Calculated properties

compound, space group, system, functional, remark, result
β-silicon nitride, -, (B_Si–C_Si) defect complex, PBE0, some electrons of B_Si–C_Si(-4) may be the host's own; B_Si–C_Si(-4) may not be converged, pairing energy (energy cost of separating the pair) for B_Si⁻¹ + C_Si⁻³ ⇌ (B_Si-C_Si)⁻⁴ -0.68 eV
hexagonal pentavanadium trisilicide, -, Hf as a dilute alloying solute, r²SCAN, it replaces V, dissolution energy at saturation 0.45 eV; ΔV on adding the solute 6.8 Å³ per solute atom
SrTi0.5Ru0.5O3, Pm-3m, random alloy, r²SCAN, -, average Ti–O bond length 1.95 Å; average Ru–O bond length 1.98 Å
In2TeSe4, I4/m, N on Se's site, r2SCAN+rVV10 with HSE06 band edges, -, (-1/0) CTL above the VBM 0.79 eV; (-1/0) CTL below the CBM 1.26 eV
dolomite calcium magnesium carbonate, -, point defect La_Ca, HSE, further charges may be stable, (-1/+1) CTL above the VBM 5.74 eV; (-1/+1) CTL below the CBM 1.47 eV
tetragonal strontium molybdate, -, "(101)-oriented surface, terminated by Sr over O, from the bulk band edges", HSE, -, E_vac − E_CBM 1.55 eV
4H-SiC, P63mc, "vanadium (V, which isn't a vacancy) on Si's site next to a vacancy of Si", HSE, V_Si–v_Si(0) can rearrange into a lower defect; V_Si–v_Si can rearrange into a lower defect; v_Si can rearrange into a lower defect, pairing energy (energy cost of separating the pair) for V_Si⁰ + Vac_Si⁰ ⇌ (V_Si-Vac_Si)⁰ 0.99 eV
Ag2GeMgS4, "I-4, No. 82", point defect H_i, HSE, -, (-1/+1) CTL above the VBM 1.93 eV; (-1/+1) CTL below the CBM 0.49 eV
dichromium phosphide, "P-62m, No. 189", "(10-10)-oriented surface, terminated by Cr over P", r²SCAN, -, mean of the two principal surface stresses (tension positive) 0.4 N/m
La3ZnAlS7, P63, Al vacancy, r2SCAN with HSE06 band edges, further charges may be stable, (-3/-1) CTL above the VBM 1.67 eV; (-3/-1) CTL below the CBM 1.64 eV
Bi2MnSr, "I4/mmm, No. 139", Al as a dilute alloying solute, r2SCAN+rVV10, it replaces Mn; with a chemical potential of -0.19 eV for the replaced atom, impurity solution energy relative to its pure element 0.49 eV
Li2CdSiS4, Pmn21, Si on Li's site, r2SCAN with HSE06 band edges, -, (+1/+3) CTL above the VBM 1.70 eV; (+1/+3) CTL below the CBM 2.17 eV; (0/+1) CTL above the VBM 2.86 eV; (0/+1) CTL below the CBM 1.01 eV; (-1/0) CTL above the VBM 3.13 eV; (-1/0) CTL below the CBM 0.74 eV
Al5Rh2, "P6_3/mmc, No. 194", Mn as a dilute alloying solute, r²SCAN, it replaces Rh, dissolution energy at saturation 0.41 eV; ΔV on adding the solute -0.9 Å³ per solute atom; μ_solute 2.4 μB
α-Ga4GeO8, -, point defect Ga_i, r2SCAN with HSE06 band edges, further charges may be stable, (+1/+3) CTL above the VBM 2.91 eV; (+1/+3) CTL below the CBM 1.34 eV
Ag2MgS4Sn, "P-42m, No. 111", point defect Al_Mg, r2SCAN with HSE06 band edges, further charges may be stable, unpaired-spin count for q = +1 0.00; unpaired-spin count for q = 0 1
C8H12Cu2O8P2, P21/c, "(011) surface, ending in H (out of HO) over H (out of CH2O3), O, half a plane of H, 3 H, Cu, H, CHO3 (out of CH2O3), O (out of HO) and CuC", r2SCAN+rVV10, -, lowest empty surface level below the bottom of the conduction band 0.77 eV; mean of the two principal surface stresses (tension positive) 0.3 N/m